Calculated properties

CCSD(T)//ωB97X-D3(BJ) predicts that the gas-phase ion-pair formation e⁻ + LaCl3(AsH3) → LaCl3⁻ + AsH3⁺ + e⁻ (remark: not checked against measurements) has an Eth (thermochemical, 0 K) of 8.76 eV.

PBE0-D3(BJ)//ωB97X-D3(BJ) gives the gas-phase dissociative electron attachment e⁻ + GaHMe2 → GaMe2⁻ + H (remark: not checked against measurements) an Eth (thermochemical, 0 K) of 2.40 eV.

r²SCAN-D4//ωB97X-D3(BJ) predicts that the gas-phase dissociative electron attachment e⁻ + Hf(NMe2)2(OH)2 → Hf(NMe2)(OH)2⁻ + NMe2 (remark: not checked against measurements) has an Eth (thermochemical, 0 K) of 3.44 eV.

CCSD(T)//ωB97X-D3(BJ) gives the appearance of H⁺ from gaseous PtH₂ under electron impact (co-products: PtH + 2 e⁻) (remark: not checked against measurements; includes a large, rough spin-orbit shift) an Eth (thermochemical, 0 K) of 16.73 eV.

B2GP-PLYP-D3(BJ)//ωB97X-D3(BJ) predicts that the gas-phase ion-pair formation e⁻ + Ga(CH2SiMe3)Cl2 → GaCl2⁻ + CH2SiMe3⁺ (rearranged) + e⁻ (remark: not checked against measurements) has an Eth (thermochemical, 0 K) of 6.75 eV.

ωB97M-V//ωB97X-D3(BJ) gives the gas-phase dissociative electron attachment e⁻ + IrMeCl → IrMe⁻ + Cl (remark: not checked against measurements; a ground state's spin is unsure) an Eth (thermochemical, 0 K) of 2.39 eV.

PBE0-D3(BJ)//ωB97X-D3(BJ) predicts that the appearance of I⁺ from gaseous RhI(CO)₃ under electron impact (co-products: Rh(CO)₃ + 2 e⁻) (remark: not checked against measurements; includes a large, rough spin-orbit shift) has an Eth (thermochemical, 0 K) of 13.09 eV.

B2GP-PLYP-D3(BJ)//ωB97X-D3(BJ) gives the gas-phase ion-pair formation e⁻ + CoH → Co⁺ + H⁻ + e⁻ (remark: not checked against measurements; spin-contaminated; an electronic state is unsure) an Eth (thermochemical, 0 K) of 8.75 eV.

B2GP-PLYP-D3(BJ)//ωB97X-D3(BJ) predicts that O⁻ production by DEA to gas-phase ZrO(OH)₂ with Zr(OH)₂ as the neutral fragment (remark: not checked against measurements; a ground state's spin is unsure) has an Eth (thermochemical, 0 K) of 6.22 eV.

r²SCAN-D4//ωB97X-D3(BJ) predicts that the gas-phase ion-pair formation e⁻ + AlF3(NCMe) → AlF3⁻ + MeCN⁺ + e⁻ (NCMe: acetonitrile) (remark: not checked against measurements) has an Eth (thermochemical, 0 K) of 12.01 eV.

r²SCAN-D4//ωB97X-D3(BJ) predicts that the appearance of H⁺ from gaseous PH(OH) under electron impact (co-products: P(OH) + 2 e⁻) (remark: not checked against measurements) has an Eth (thermochemical, 0 K) of 16.67 eV.

B2GP-PLYP-D3(BJ)//ωB97X-D3(BJ) predicts that the reaction RuH₂Cl(g) + e⁻ → RuHCl⁺(g) + H(g) + 2e⁻ (remark: not checked against measurements; a species has a lower, rearranged form) has an Eth (thermochemical, 0 K) of 10.93 eV.

CCSD(T)//ωB97X-D3(BJ) predicts that the electron-impact fragmentation of SiClI gas into the cation SiI⁺ and the atomic anion Cl⁻ (remark: not checked against measurements) has an Eth (thermochemical, 0 K) of 7.90 eV.

r²SCAN-D4//ωB97X-D3(BJ) gives the capture of a free electron by vapor-phase MoCl₅(SH) with dissociation to MoCl₅⁻ + SH (remark: not checked against measurements) an Eth (thermochemical, 0 K) of -2.93 eV.

PBE0-D3(BJ)//ωB97X-D3(BJ) gives the electron-impact fragmentation of WOI₂ gas into the cation WI₂⁺ and the atomic anion O⁻ (remark: not checked against measurements) an Eth (thermochemical, 0 K) of 13.78 eV.

B2GP-PLYP-D3(BJ)//ωB97X-D3(BJ) predicts that e + FeH(CO)₂ → CO + FeH(CO)+ + 2e (dissociative ionization, gas phase) (remark: not checked against measurements; a ground state's spin is unsure; spin-contaminated) has an Eth (thermochemical, 0 K) of 8.36 eV.

r²SCAN-D4//ωB97X-D3(BJ) predicts that the gas-phase dissociative electron attachment e⁻ + MgClBr → MgBr⁻ + Cl (remark: not checked against measurements) has an Eth (thermochemical, 0 K) of 3.20 eV.

r²SCAN-D4//ωB97X-D3(BJ) gives the gas-phase dissociative ionization e⁻ + P(NH2)3 → P(NH2)2⁺ + NH2 + 2 e⁻ (remark: not checked against measurements) an Eth (thermochemical, 0 K) of 9.37 eV.

PBE0-D3(BJ)//ωB97X-D3(BJ) predicts that the reaction SnH₃(SiH₃)(g) + e⁻ → SnH₂(SiH₃)⁺(g) + H(g) + 2e⁻ (remark: not checked against measurements) has an Eth (thermochemical, 0 K) of 10.22 eV.

ωB97M-V//ωB97X-D3(BJ) predicts that the gas-phase ion-pair formation e⁻ + InMe2Et → InMeEt⁺ + CH3⁻ + e⁻ (remark: not checked against measurements) has an Eth (thermochemical, 0 K) of 8.41 eV.

B2GP-PLYP-D3(BJ)//ωB97X-D3(BJ) gives the gas-phase dissociative ionization e⁻ + Ru(CO)4(NCMe) → Ru(CO)4⁺ + MeCN + 2 e⁻ (NCMe: acetonitrile) (remark: not checked against measurements) an Eth (thermochemical, 0 K) of 8.72 eV.

r²SCAN-D4//ωB97X-D3(BJ) predicts that the gas-phase dissociative ionization e⁻ + Ti(MeCp)I3 → TiI3 + MeCp⁺ + 2 e⁻ (remark: not checked against measurements; the double hybrid and the other functionals disagree; a ground state's spin is unsure) has an Eth (thermochemical, 0 K) of 11.14 eV.

PBE0-D3(BJ)//ωB97X-D3(BJ) predicts that the gas-phase dissociative ionization e⁻ + nacnac → CH3NC(CH3)CHCCH3⁺ (rearranged) + NMe + 2 e⁻ (parent molecule: the neutral radical of the N,N'-dimethyl-2,4-pentanediiminato ligand) (remark: not checked against measurements) has an Eth (thermochemical, 0 K) of 9.19 eV.

B2GP-PLYP-D3(BJ)//ωB97X-D3(BJ) gives the reaction RhCl(CO)₂(g) + e⁻ → Rh(CO)₂⁺(g) + Cl(g) + 2e⁻ (remark: not checked against measurements; a ground state's spin is unsure) an Eth (thermochemical, 0 K) of 11.62 eV.

B2GP-PLYP-D3(BJ)//ωB97X-D3(BJ) gives the gas-phase electron-impact dissociative ionization PCl₂(SH) + e⁻ → SH⁺ + PCl₂ + 2e⁻ (remark: not checked against measurements) an Eth (thermochemical, 0 K) of 12.85 eV.

r²SCAN-D4//ωB97X-D3(BJ) gives the ionizing electron–molecule collision e + Rh(NH₃) → NH₃ + Rh⁺ + 2e in the gas phase (remark: not checked against measurements; an atom's spin-orbit lowering may be too small) an Eth (thermochemical, 0 K) of 8.49 eV.

CCSD(T)//ωB97X-D3(BJ) predicts that the gas-phase dissociative ionization e⁻ + CrO2Cl2 → CrOCl2 + O⁺ + 2 e⁻ (remark: not checked against measurements; some of this molecule's thresholds have a large triples correction) has an Eth (thermochemical, 0 K) of 17.97 eV.

PBE0-D3(BJ)//ωB97X-D3(BJ) gives the gas-phase dissociative electron attachment e⁻ + Ga(NH2) → Ga + NH2⁻ (remark: not checked against measurements) an Eth (thermochemical, 0 K) of 3.04 eV.

CCSD(T)//ωB97X-D3(BJ) gives the gas-phase dissociative ionization e⁻ + SiH3(OCH2CF3) → SiH3⁺ + OCH2CF3 + 2 e⁻ (remark: not checked against measurements) an Eth (thermochemical, 0 K) of 12.90 eV.

CCSD(T)//ωB97X-D3(BJ) predicts that the reaction RuI(CO)₂(g) + e⁻ → Ru(CO)₂⁺(g) + I(g) + 2e⁻ (remark: not checked against measurements) has an Eth (thermochemical, 0 K) of 10.32 eV.

B2GP-PLYP-D3(BJ)//ωB97X-D3(BJ) gives the gas-phase dissociative electron attachment e⁻ + Hf(NEtMe)3 → Hf(NEtMe)2⁻ + NEtMe (remark: not checked against measurements) an Eth (thermochemical, 0 K) of 3.90 eV.

B2GP-PLYP-D3(BJ)//ωB97X-D3(BJ) gives the gas-phase dissociative electron attachment e⁻ + IrOI2 → IrOI⁻ + I (remark: not checked against measurements; includes a large, rough spin-orbit shift; a ground state's spin is unsure; spin-contaminated) an Eth (thermochemical, 0 K) of -0.10 eV.